Calculated properties

Task: estimate the LAK on r2SCAN geometries result for an O atom (bonded to 1 In and 3 Zn at 1.92 to 2.12 Å) in amorphous In-Ga-Zn oxide (In:Ga:Zn = 2:1:2) (defect-free, quenched sample 2) (remark: such values missed their lab check; a learned potential made the glass).
Answer: oxygen-17 quadrupolar coupling C_Q 1.76 MHz